## WMoGe2Si2 (C2/m), (100) slab, 4.0 Å film
BLYP results
remark: doubtful: it includes the strain energy of another functional's geometry
surface formation energy: 0.92 J/m2

## delta-titanium hydride, (111) slab, 17.9 Å film
r²SCAN results
remark: doubtful: it includes the strain energy of another functional's geometry
surface formation energy: 1.36 J/m2

## TiMo4 (I4/m), (110) slab, 15.0 Å film
LDA results
remark: doubtful: it includes the strain energy of another functional's geometry
surface formation energy: 3.70 J/m2

## Au5CuSn6 (P-3m1), (10-10) surface, 7.5 Å film
SevenNet-l3i5 (machine-learned potential) results
surface formation energy: 0.35 J/m2

## Ti3NbN4 (P4/mmm), (110) slab, 4.3 Å film
PBEsol results
remark: doubtful: it includes the strain energy of another functional's geometry
surface formation energy: 1.63 J/m2

## Ga2AlP2As (Cm), (010) surface, 7.8 Å film
PET-MAD-S 1.6 (machine-learned potential) results
surface formation energy: 0.85 J/m2

## Hf3ZrN4 (C2/m), (010) surface, 4.8 Å film
r²SCAN results
surface formation energy: 3.02 J/m2

## La2Si3N4O3 (P-421m), (100) slab, 11.7 Å film
r²SCAN results
remark: doubtful: it includes the strain energy of another functional's geometry
surface formation energy: 2.38 J/m2